First-principles data

Calculations on Ca2 Cd1 S3 in P-3m1, no. 164 with r²SCAN+rVV10 yield a formation energy of -1.89 eV per atom. With PBEsol+DMFT at 600 K with U = 7.5 eV, paramagnetic, we obtain for TlCoCl3 in P63/mmc (u: 7.5, double counting: following, kelvin: 600) a paramagnet's gap by DMFT of 3.1 eV, a paramagnet's largest lasting local moment along one axis by DMFT of 2.9 μB and a largest instantaneous local moment along one axis by DMFT of 2.88 μB.